Calculated properties

* Cd4Ge4As7P in R3m: r2SCAN meta-GGA (remark: doubtful: it includes the strain energy of another functional's geometry) energy relative to the composition-weighted average of CdGeP2 and CdGeAs2 in their Cm forms -10.66 meV per atom